Computed values

DD-RSH-CAM run on orthorhombic Sb2Se3 (space group Pnma), Zr on Sb's site, on the 4c site with 5 Se neighbours at a mean 2.84 Å (remark: this method missed its lab check) finished: maximum stable charge state, q_max = 1 e, lowest charge state that is stable = -1 e
DD-RSH-CAM run on cubic gallium monophosphide, substitutional Ba impurity at the Ga site (BaGa) (remark: this method missed its lab check) finished: maximum stable charge state, q_max = 1 e, lowest charge state that is stable = -1 e
DD-RSH-CAM run on monoclinic arsenic(III) selenide (space group P2_1/c, No. 14), substitutional Be impurity at the As site (BeAs), 4e position, CN = 3 (Se), average neighbour distance 2.42 Å (remark: a further charge may be stable; this method missed its lab check) finished: maximum stable charge state, q_max = 1 e, lowest charge state that is stable = -1 e
r2SCAN with HSE06 band edges run on ordered Mg0.25Zn0.75Se (space group P-43m, No. 215), substitutional Nb impurity at the Mg site (NbMg), ordered alloy finished: maximum stable charge state, q_max = 3 e, lowest charge state that is stable = 0.00 e
DD-RSH-CAM run on clausthalite (lead monoselenide), substitutional Ta impurity at the Pb site (TaPb) (remark: a further charge may be stable; this method missed its lab check) finished: maximum stable charge state, q_max = 3 e, lowest charge state that is stable = 0.00 e
r2SCAN+rVV10 with HSE06 band edges run on galena (lead sulphide), substitutional Zr impurity at the Pb site (ZrPb) (remark: a further charge may be stable; this method missed its lab check) finished: maximum stable charge state, q_max = 2 e, lowest charge state that is stable = 0.00 e
DD-RSH-CAM run on Ga3AlP4 (space group P-43m), As on Ga's site, an ordered alloy (remark: a further charge may be stable) finished: maximum stable charge state, q_max = 2 e, lowest charge state that is stable = 0.00 e
r2SCAN with HSE06 band edges run on Al7BN8 (space group Cm, No. 8), Ru in an interstitial position (Ru_i), ordered alloy (remark: a lower state may be missing; a charge may not be stable; a further charge may be stable) finished: maximum stable charge state, q_max = 4 e
HSE06 run on cubic strontium titanium oxide (space group Pm-3m, No. 221), substitutional Gd impurity at the Ti site (GdTi) (remark: not checked against measurements) finished: maximum stable charge state, q_max = 1 e, lowest charge state that is stable = -1 e
HSE06 run on Pb2ZrTiO6 (space group R3m), Pt on Pb's site, on the 3a site with 9 O neighbours at a mean 2.77 Å (remark: a further charge may be stable; a charge may not be stable) finished: maximum stable charge state, q_max = 4 e
HSE06 run on rhombohedral barium titanium oxide, substitutional Ta impurity at the Ti site (TaTi) (remark: a further charge may be stable; this method missed its lab check) finished: maximum stable charge state, q_max = 1 e, lowest charge state that is stable = 0.00 e
DD-RSH-CAM run on cristobalite-like germanium(IV) selenide (space group I-42d, No. 122), Mo in an interstitial position (Mo_i) (remark: a lower state may be missing; a further charge may be stable; this method missed its lab check) finished: maximum stable charge state, q_max = 3 e, lowest charge state that is stable = -3 e